formula & space group & theory & result \\
\hline
ScNi4Ir & F-43m & DFT-r2SCAN & single-crystal elastic constant C11 326 GPa; single-crystal elastic constant C12 143 GPa; single-crystal elastic constant C44 103 GPa \\
chalcopyrite AgInSe2 & I-42d & r²SCAN+rVV10 & single-crystal elastic constant C11 64.5 GPa; single-crystal elastic constant C12 48.6 GPa; single-crystal elastic constant C13 49.0 GPa; single-crystal elastic constant C33 61.6 GPa; single-crystal elastic constant C44 16.3 GPa; single-crystal elastic constant C66 19.5 GPa \\
Ti3NbSb & P-1 & DFT-r2SCAN & single-crystal elastic constant C44 61.6 GPa; single-crystal elastic constant C55 58.8 GPa; single-crystal elastic constant C66 36.6 GPa; single-crystal elastic constant C14 15.9 GPa; single-crystal elastic constant C15 13.6 GPa; single-crystal elastic constant C16 -13.0 GPa \\
intermetallic TaRu3 & P-6m2, no. 187 & DFT-r2SCAN & single-crystal elastic constant C11 422 GPa; single-crystal elastic constant C12 251 GPa; single-crystal elastic constant C13 168 GPa; single-crystal elastic constant C33 536 GPa; single-crystal elastic constant C44 22.2 GPa \\
intermetallic Nb2Co4Zn3 & C2/m, no. 12 & DFT-r2SCAN & single-crystal elastic constant C46 -37.1 GPa \\
calcium aluminum oxide (Ca11Al14O32) & C2, no. 5 & DFT-r2SCAN & single-crystal elastic constant C44 49.1 GPa; single-crystal elastic constant C55 54.7 GPa; single-crystal elastic constant C66 49.6 GPa; single-crystal elastic constant C15 2.8 GPa; single-crystal elastic constant C25 -0.7 GPa; single-crystal elastic constant C35 0.3 GPa \\
intermetallic NbCoPd & Cmcm, no. 63 & DFT-r2SCAN & single-crystal elastic constant C44 67.5 GPa; single-crystal elastic constant C55 100 GPa; single-crystal elastic constant C66 101 GPa \\
ClF6O2Ru & P2/c, no. 13 & r²SCAN+rVV10 & single-crystal elastic constant C11 58.8 GPa; single-crystal elastic constant C12 10.2 GPa; single-crystal elastic constant C13 6.5 GPa; single-crystal elastic constant C22 38.8 GPa; single-crystal elastic constant C23 12.3 GPa; single-crystal elastic constant C33 25.1 GPa \\
C14H15NO2S & P-1, no. 2 & r²SCAN+rVV10 & single-crystal elastic constant C44 5.4 GPa; single-crystal elastic constant C55 8.8 GPa; single-crystal elastic constant C66 5.4 GPa; single-crystal elastic constant C14 1.8 GPa; single-crystal elastic constant C15 4.3 GPa; single-crystal elastic constant C16 2.3 GPa \\
rubidium copper selenide (RbCu4Se3) & P4/mmm, no. 123 & DFT-r2SCAN & single-crystal elastic constant C11 78.7 GPa; single-crystal elastic constant C12 17.2 GPa; single-crystal elastic constant C13 38.1 GPa; single-crystal elastic constant C33 57.3 GPa; single-crystal elastic constant C44 20.1 GPa; single-crystal elastic constant C66 11.9 GPa \\
intermetallic MgPt3Ga2 & P6/mmm, no. 191 & DFT-r2SCAN & single-crystal elastic constant C11 273 GPa; single-crystal elastic constant C12 97.4 GPa; single-crystal elastic constant C13 85.4 GPa; single-crystal elastic constant C33 274 GPa; single-crystal elastic constant C44 45.5 GPa \\
manganese iron oxide (MnFe3O5) & Cmcm, no. 63 & r²SCAN+U & single-crystal elastic constant C11 342 GPa; single-crystal elastic constant C12 118 GPa; single-crystal elastic constant C13 117 GPa; single-crystal elastic constant C22 285 GPa; single-crystal elastic constant C23 130 GPa; single-crystal elastic constant C33 294 GPa \\
thallium mercury chloride (Tl10Hg3Cl16) & I4/m, no. 87 & r²SCAN+rVV10 & single-crystal elastic constant C16 0.2 GPa \\
As2SbSe6 & C2/c, no. 15 & r²SCAN+rVV10 & single-crystal elastic constant C11 86.9 GPa; single-crystal elastic constant C12 19.9 GPa; single-crystal elastic constant C13 19.8 GPa; single-crystal elastic constant C22 47.1 GPa; single-crystal elastic constant C23 18.2 GPa; single-crystal elastic constant C33 41.8 GPa \\
gadolinium copper oxide (GdCuO2) & R-3m, no. 166 & DFT-r2SCAN & single-crystal elastic constant C11 182 GPa; single-crystal elastic constant C12 68.8 GPa; single-crystal elastic constant C13 91.8 GPa; single-crystal elastic constant C33 265 GPa; single-crystal elastic constant C44 12.6 GPa; single-crystal elastic constant C14 -2.2 GPa \\
intermetallic CaZrTiIr2 & I-4m2, no. 119 & DFT-r2SCAN & single-crystal elastic constant C11 152 GPa; single-crystal elastic constant C12 123 GPa; single-crystal elastic constant C13 104 GPa; single-crystal elastic constant C33 205 GPa; single-crystal elastic constant C44 31.1 GPa; single-crystal elastic constant C66 51.5 GPa \\
BaNiPdZn & R3m & DFT-r2SCAN & single-crystal elastic constant C11 122 GPa; single-crystal elastic constant C12 47.3 GPa; single-crystal elastic constant C13 25.0 GPa; single-crystal elastic constant C33 93.4 GPa; single-crystal elastic constant C44 11.4 GPa; single-crystal elastic constant C14 0.7 GPa \\
C14H12F2MnO6 & P2_1/c, no. 14 & r²SCAN+rVV10 & single-crystal elastic constant C44 9.5 GPa; single-crystal elastic constant C55 13.4 GPa; single-crystal elastic constant C66 3.1 GPa; single-crystal elastic constant C15 12.6 GPa; single-crystal elastic constant C25 2.9 GPa; single-crystal elastic constant C35 5.6 GPa \\
intermetallic BaMgAg2 & R-3m, no. 166 & DFT-r2SCAN & single-crystal elastic constant C11 68.5 GPa; single-crystal elastic constant C12 30.9 GPa; single-crystal elastic constant C13 19.2 GPa; single-crystal elastic constant C33 47.9 GPa; single-crystal elastic constant C44 12.2 GPa; single-crystal elastic constant C14 -0.6 GPa \\
CuFeGa2Hf2Ir2 & P-4m2, no. 115 & DFT-r2SCAN & single-crystal elastic constant C11 266 GPa; single-crystal elastic constant C12 110 GPa; single-crystal elastic constant C13 165 GPa; single-crystal elastic constant C33 210 GPa; single-crystal elastic constant C44 74.4 GPa; single-crystal elastic constant C66 28.2 GPa \\
intermetallic BaZn2Ga & Amm2, no. 38 & DFT-r2SCAN & single-crystal elastic constant C44 13.6 GPa; single-crystal elastic constant C55 13.3 GPa; single-crystal elastic constant C66 34.0 GPa \\
intermetallic Ba3Al2 & Cmmm, no. 65 & DFT-r2SCAN & single-crystal elastic constant C11 49.2 GPa; single-crystal elastic constant C12 8.2 GPa; single-crystal elastic constant C13 7.0 GPa; single-crystal elastic constant C22 24.3 GPa; single-crystal elastic constant C23 14.4 GPa; single-crystal elastic constant C33 33.0 GPa \\
strontium gallium tantalum oxide (Sr3Ga2TaO9) & P-3m1, no. 164 & DFT-r2SCAN & single-crystal elastic constant C11 292 GPa; single-crystal elastic constant C12 112 GPa; single-crystal elastic constant C13 112 GPa; single-crystal elastic constant C33 299 GPa; single-crystal elastic constant C44 90.1 GPa; single-crystal elastic constant C14 2.0 GPa \\
bismuth tantalum oxide (BiTa7O19) & P-6c2, no. 188 & DFT-r2SCAN & single-crystal elastic constant C11 256 GPa; single-crystal elastic constant C12 248 GPa; single-crystal elastic constant C13 100 GPa; single-crystal elastic constant C33 392 GPa; single-crystal elastic constant C44 76.4 GPa \\